First-principles data

We ran DFT-HSE06 on a Cl substitutional on O (ClO) in cubic yttria (Ia3̄) (charge 0, spin 1/2, about C1 symmetry, nucleus: Cl with 4 Y at 2.53 to 2.75 Å and 1 O at 2.89 Å, part of the defect, 2.64 Å from the atom with the most spin) (remark: the isotropic part lacks core polarization; in a test radical the isotropic part was over 25% off the all-electron value) and found that its isotropic hyperfine parameter A_iso of chlorine-35 is 11.0 MHz and its ³⁵Cl dipolar hyperfine constant T (A∥ = a_iso + 2T) is 0.57 MHz.

We ran PBEsol on HSE06 geometries on Cl on O's site next to N on O's site in β-Ga2O3 (C2/m) (charge +1, spin 1/2, on the O site with 3 Ga at a mean 1.91 Å and the O site with 3 Ga at a mean 1.87 Å, about C1 symmetry, nucleus: Cl with 3 Ga at 2.28 to 2.41 Å, part of the defect, 3.15 Å from the atom with the most spin) (remark: the isotropic part lacks core polarization; in a test radical the isotropic part was over 25% off the all-electron value) and found that its isotropic hyperfine parameter A_iso of chlorine-35 is -0.56 MHz and its ³⁵Cl dipolar hyperfine constant T (A∥ = a_iso + 2T) is 1.63 MHz.